Simulation summary

When randomly distributed substitutional Pt on Mo sites in Mo (space group Im-3m) (c = 3.0/100 per lattice site) is calculated with r²SCAN on PBEsol geometries, the N(EF) is 0.60 states/(eV atom).
We ran rev-vdW-DF2 on Al(CH3)2Cl adsorbed on Al-terminated γ-TiAl(110) precovered with 4.4 N(CH3)2 per nm² (1.37 nm² cell) (remark: this method missed its lab check on clean surfaces) and found that its E_ads (negative if bound) is -0.50 eV.
We ran HSE06 hybrid DFT on the Au_Al defect in wurtzite AlN (space group P63mc) (charge -1, spin 1/2, about C3v symmetry, nucleus: N with 4 Al at 1.88 to 1.91 Å, 4.78 Å from the atom with the most spin, mean of 3 alike) and found that its net p-electron spin within the atom's projector augmented-wave sphere is 0.010 electrons.
When an O atom (bonded to 1 H at 0.99 Å, 1 Al at 1.99 Å, 1 Zn at 2.07 Å and 1 In at 2.39 Å; bonded to the added H; 0.7 Å into the amorphous In3GaZn2O8 from the interface) at an In vacancy with added 2 H (charge +1; 1.5 Å into the amorphous In3GaZn2O8 from the interface) in a stack of all-amorphous Al2O3-on-In3GaZn2O8 stack is calculated with PBEsol ΔSCF on HSE06 geometries (remark: atoms' shifts narrowly missed their lab check; one small model of the interface; includes a wider rearrangement of the stack), the O 1s binding energy shift with respect to the same atom without the defect is 1.67 eV, the initial-state O 1s binding energy shift relative to the same atom in the defect-free structure is 1.08 eV and the final-state component of the O 1s CLS vs. the same atom in the defect-free cell is 0.59 eV.
We ran r2SCAN meta-GGA on the Rh_Mg defect in rock-salt MgO (total magnetization (μB): 1 for q = 0, 2 for q = -1) and found that its configuration coordinate displacement ΔQ for the 0/-1 transition is 1.53 amu^½ Å and its maximum displacement of any atom between the q = 0 and q = -1 geometries is 0.15 Å.
We ran r²SCAN with semicore states on a Zn atom (bonded to 4 O at 1.96 to 2.01 Å) in amorphous GaZnO_x (Ga/Zn = 1/5) (quenched, defect-free, sample ID 3) (remark: such values missed their lab check; a learned potential made the glass; the sign means little, as η is near 1) and found that its electric quadrupole interaction constant C_Q(⁶⁷Zn) is 8.4 MHz.
When an ordered monolayer of the carboxylic acid C13H23F3O2 (R-COOH → RCOO* + ½ H2, R = 12,12,12-trifluorododecyl) on clean Ag(111) (molecules packed at 4.63 per nm², 1 to a cell) is calculated with r²SCAN+rVV10 on rev-vdW-DF2 geometries (remark: this kind of calculation missed its lab check; such changes were mostly too negative), the overlayer-induced change in work function ΔW is 1.18 eV.
When a (-201)-oriented freestanding β-Ga2O3 (C2/m) film 6 cation layers thick (indexed on a 12.2 × 3.0 × 5.8 Å cell, 2×1 supercell, 1 O per face each replaced by 2 Cl, per 45 Å² cell) is calculated with r²SCAN+rVV10 (remark: not checked against measurements), the Δd_1,2/d_bulk (cation layers counted from the surface, average of both surfaces) is -9.0 %, the Δd_2,3/d_bulk (cation layers counted from the surface, average of both surfaces) is 1.8 % and the Δd_3,4/d_bulk (cation layers counted from the surface, average of both surfaces) is 1.0 %.
When one P atom captured by the N monovacancy in ZrN (zirconium nitride) (space group Fm-3m) (P coordination: 6 Zr, incl. E_f(V_N) vs. elemental N, P source: PH3, H2 released) is calculated with r²SCAN+rVV10 on rescaled r²SCAN geometries (remark: not checked against measurements), the dissolution energy neglecting zero-point vibrations is 3.32 eV and the dissolution energy with r2SCAN zero-point correction is 3.17 eV.
When an H atom (neighbours In at 1.98 Å (which has 5 O), In at 2.00 Å (3 O); nearest O at 2.58 and 2.60 Å) at an O vacancy holding one H (charge 0; as H on metal; the missing O was bonded to 4 In; nearest metals In at 1.9 Å, In at 2.0 Å, In at 2.5 Å, In at 2.9 Å and In at 4.1 Å) in amorphous phase of In-Ga-Zn-O with 10:1:1 cation stoichiometry is calculated with r2SCAN meta-GGA (remark: not checked against measurements; a learned potential made the glass; it may ionize in a larger cell; this form is never the stable one in HSE06), the one-third of the trace of the ¹H hyperfine tensor is 302 MHz, the weakest principal hyperfine coupling to the hydrogen-1 nucleus is 297 MHz, the ¹H hyperfine coupling tensor principal component (intermediate in magnitude) is 298 MHz and the largest-magnitude eigenvalue of the ¹H hyperfine matrix is 312 MHz.
When H substituting for N at an a-type threading edge dislocation (TED) in GaN (gallium nitride) (space group P63mc) (Burgers vector 1/3⟨11-20⟩, line along [0001], glide plane (1-100), core structure: 8 ring, one defect per 10.4 Å of line) is calculated with HSE06 on r²SCAN geometries (remark: the same calculation in r2SCAN missed its lab check in Si; the clean core has a lower form, which was corrected for; the core shifts or is rebuilt, so it depends on the defects' spacing), the binding energy to the dislocation (positive = attractive) for a mid-gap Fermi level, charge state 0 at the core and +2 in the bulk is 3.17 eV, the Eb to the dislocation (q = +2, Eb > 0 attractive) is 2.68 eV and the Eb to the dislocation (q = 0, Eb > 0 attractive) is 4.51 eV.
We ran PBEsol ΔSCF on r²SCAN geometries on Sn on Ge's site next to interstitial F in diamond-cubic Ge (space group Fd-3m) (at the measured lattice, charge +1, atom: Ge with 1 F at 1.88 Å and 3 Ge at 2.42 to 2.43 Å, 1.9 Å from the defect) (remark: such values missed their lab check; one k-point can split like atoms by about 0.3 eV) and found that its Ge 2p binding energy shift with respect to the pristine bulk is 0.76 eV.
When the Gd_Pb defect in galena (PbS) (space group Fm-3m) is calculated with HSE06 + a hydrogenic model with r²SCAN's band mass (remark: spin-orbit coupling matters here, and is left out; this method missed its lab check; 4f levels left out), the (+/0) level relative to the valence band maximum is 0.80 eV and the (+/0) level's depth below the conduction band minimum is 0.00 eV.
We ran r²SCAN molecular dynamics on one impact of a neutral 75 eV Ar atom on clean Si(100) surface with the p(2×2) buckled-dimer reconstruction (normal incidence, impact parameter 1.79 Å to a topmost Si and 0.84 Å to a second Si 1.4 Å below the top, T = 0 K, at maximum force on the projectile) (remark: the slab is thin for this impact; one trajectory, not a mean) and found that its depth of the impinging particle referenced to the topmost atom of the host (positive downwards) is 0.68 Å.
We ran RPBE on diffusion of the pair of substitutional As and a vacancy on Si sites along the (211) twin boundary in C11b WSi2 (remark: not checked against measurements) and found that its point-defect segregation energy from bulk WSi2 (negative if exothermic) is -0.76 eV.
We ran LAK on r²SCAN geometries on an H atom (neighbours Ga at 1.75 Å (which has 4 O), In at 2.02 Å (5 O), In at 2.17 Å (5 O); nearest O at 2.45 and 2.57 Å) at an O vacancy holding one H (charge +1; as H on metal; the missing O was bonded to 2 In and 2 Ga; nearest metals Ga at 2.0 Å, In at 2.0 Å, In at 2.2 Å, Ga at 2.5 Å and Ga at 3.7 Å) in amorphous InGaO_x (In/Ga = 2/1) (remark: such values missed their lab check, which had only other elements; a learned potential made the glass) and found that its quadrupolar coupling C_Q(²H) is -0.042 MHz and its quadrupolar asymmetry parameter ηQ is 0.21.